Computed values

[PBEsol] (100) Zr₃TiN₄ surface in I4/mmm, d_slab = 4.5 Å: work function = 2.54 eV
[r2SCAN+D3(BJ)] (11-20) RhAl₃ surface in P6₃/mmc, d_slab = 6.4 Å: work function = 4.58 eV
[AM05] Li₂NiO₂, (0001) film, about 10 Å thick, with copper in place of the outermost lithium: work function = 3.78 eV
[r²SCAN] (110) VNi surface in P4/mmm, d_slab = 5.3 Å: work function = 4.42 eV
[PBEsol] (010) GaAlAsSb surface in Cm, d_slab = 13.3 Å: work function = 4.47 eV
[PBEsol] (11-20) HfTi₃As₂P₂ surface in P3m1, d_slab = 5.3 Å: work function = 4.30 eV
[r²SCAN] (11-20) BaGeAs surface in P-6m2, d_slab = 4.6 Å (remark: doubtful): work function = 3.07 eV
[LDA] Ru4Ni in Immm, (010) surface, 5.5 Å film: work function = 4.90 eV